Task: estimate the r2SCAN result for YAlC (P4/nmm).
Answer: mean atomic volume 17 A^3/atom